DFT results

When a neutral O-site vacancy in RbO3Cl [R3m] (35-atom host supercell, chemical potentials taken from the elemental phases) is calculated with PBE, the formation energy is 1.02 eV. When neutral Ti on the Cr site in ZrTiCrN3 [P3m1] (24-atom host supercell, chemical potentials taken from the elemental phases) is calculated with PBE, the formation energy is -2.39 eV. When a neutral O-site vacancy (site 8 of 8) in NbGa2SbO8 [Cm] (36-atom host supercell, chemical potentials taken from the elemental phases) is calculated with optB88-vdW (remark: doubtful: it includes the strain energy of another functional's geometry), the formation energy is 5.22 eV. When a neutral Ru vacancy in BaRuNiAs2 [I-4m2] (25-atom cell, from the pure elements) is calculated with PBEsol, the formation energy is 0.54 eV. We ran PBEsol on a neutral Sn-site vacancy in cubic SnBaO3 [Pm-3m] (35-atom host supercell, chemical potentials taken from the elemental phases) and found that its formation energy is 10.71 eV. When a neutral As-site vacancy (8-fold site) in ZrAs2 [Pnma] (24-site supercell, μ_As at the As-rich limit) is calculated with PET-MAD-S 1.6 (machine-learned potential), the formation energy is 1.01 eV. We ran PBE on a neutral La-site vacancy in cubic Laves phase Ir2La (24-site supercell, μ_Ir at the Ir-rich limit) and found that its formation energy is 1.03 eV. We ran LDA on neutral W on the Tl site in WTl2Cl6 [Fm-3m] (36-atom host supercell, chemical potentials taken from the elemental phases) and found that its formation energy is 8.79 eV. We ran MS2 on a neutral Ni-site vacancy in NiCoB [Fmmm] (-2.4% equibiaxial strain parallel to (100) ({001} of the underlying tetragonal lattice), 24-atom simulation cell, pure elements as reservoirs) (remark: doubtful: it includes the strain energy of another functional's geometry) and found that its formation energy is 1.32 eV. We ran r²SCAN on a neutral Al vacancy (4-fold site) in sillimanite (Al2SiO5) [Pnma] (32-atom cell, from the pure elements) and found that its formation energy is 13.27 eV. We ran PBE on neutral Mg on the Zn site in ZnMg3Se4 [R-3m] (32-atom host supercell, chemical potentials taken from the elemental phases) (remark: doubtful: it includes the strain energy of another functional's geometry) and found that its formation energy is -1.69 eV. We ran rSCAN on a neutral N-site vacancy (next to 3 Mo and 3 Ti) in Mo3TiN4 [P-6m2] (32-atom host supercell, chemical potentials taken from the elemental phases) (remark: doubtful: it includes the strain energy of another functional's geometry) and found that its formation energy is 3.17 eV. We ran r²SCAN on a neutral Sr-site vacancy in Sr3LiSbO6 [R-3c] (44-atom host supercell, chemical potentials taken from the elemental phases) (remark: doubtful: it includes the strain energy of another functional's geometry) and found that its formation energy is 9.37 eV. We ran r²SCAN on a neutral Ge-site vacancy (site 2 of 2) in ScGe2SbTe5 [P3m1] (36-atom host supercell, chemical potentials taken from the elemental phases) (remark: doubtful: it includes the strain energy of another functional's geometry) and found that its formation energy is 0.29 eV. We ran AM05 on a neutral Hf-site vacancy in HfO2 [P42/nmc] (24-site supercell, μ_Hf at the Hf-rich limit) (remark: doubtful: it includes the strain energy of another functional's geometry) and found that its formation energy is 16.78 eV. We ran MACE-MPA-0 (machine-learned potential) on a neutral N vacancy in Ga2NP [P3m1] (36-atom cell, from the pure elements) and found that its formation energy is 1.47 eV. When a neutral Te vacancy (site 4 of 6) in Te11Se [P1] (36-atom cell, Te-rich) is calculated with r²SCAN (remark: doubtful: it includes the strain energy of another functional's geometry), the formation energy is 0.81 eV. When neutral Mn on the Ta site (site 2 of 2) in MnTa4S8 [P63/mmc] (26-atom host supercell, chemical potentials taken from the elemental phases) is calculated with PET-OMat-S (machine-learned potential), the formation energy is 2.32 eV. We ran r²SCAN on neutral Zr on the Hf site in ZrHfO4 [Pmmn] (48-atom host supercell, chemical potentials taken from the elemental phases) and found that its formation energy is 0.10 eV. We ran MACE-MPA-0 (machine-learned potential) on a neutral Si-site vacancy in SiGe2N4 [P21/m] (28-atom host supercell, chemical potentials taken from the elemental phases) and found that its formation energy is 11.16 eV. We ran PET-OMat-S+D3(BJ) (machine-learned potential) on neutral In on the Ga site (site 1 of 3) in Ga3InSe4 [P3m1] (32-atom host supercell, chemical potentials taken from the elemental phases) and found that its formation energy is 0.14 eV. We ran PET-OMat-S+D3(BJ) (machine-learned potential) on neutral Se on the W site in MoWSSe3 [P3m1] (referenced to the elemental phases, 24 atoms per supercell, biaxial ε_∥ = -2% in (0001)) and found that its formation energy is 5.13 eV. We ran SevenNet-l3i5 (machine-learned potential) on a neutral Sb-site vacancy (site 1 of 2) in CdSb2TiS6 [R3] (30-atom host supercell, chemical potentials taken from the elemental phases) and found that its formation energy is 1.80 eV. When a neutral W-site vacancy (site 2 of 3) in W2S3Se [P-6m2] (36-atom host supercell, chemical potentials taken from the elemental phases) is calculated with MACE-MPA-0+D3(BJ) (machine-learned potential), the formation energy is 3.72 eV.